Computed values

compound, symmetry, system, theory, remark, result
Ca₃AlN, No. 221, in the Ca₃GaN lattice, SevenNet-l3i5 (machine-learned potential), -, softest optical mode frequency at q = 0 (negative if unstable) 134.5 cm-1
SrY₂F₈, No. 12, -, r²SCAN, -, "a 6.891 Å; unit-cell parameter b 10.24 Å; cell length c 4.204 Å; mass per unit volume 4.775 g/cm³; mean distance to the closest neighbouring atom 2.280 Å; ∠(a, c) of the conventional cell 101.8 degrees"
PdAuIn₂, No. 123, P = 15 GPa, r²SCAN, -, DOS near EF (about ±0.2 eV) 0.235 states/eV per atom; average Fermi velocity 11.80 10⁵ m/s
Na2PbSb2, Ibam, -, PET-OMat-S (machine-learned potential), -, volume per atom 34.2 Å³/atom
Li2ZnThTe4, P2/m, -, r²SCAN, -, softest optical mode frequency at q = 0 (negative if unstable) -60.17 cm-1
ZrCdGa₂, No. 123, P = 1.5 GPa, SG4, -, softest optical mode frequency at q = 0 (negative if unstable) 116.9 cm-1
Al₅P₂As₃, No. 119, under biaxial strain of +1% in the (110) plane, GGA-PBEsol, without LO-TO splitting, highest optical phonon frequency at Γ 437 cm-1
TiRuNiAl, No. 216, -, PET-OMat-S (machine-learned potential), -, softest optical mode frequency at q = 0 (negative if unstable) 187.8 cm-1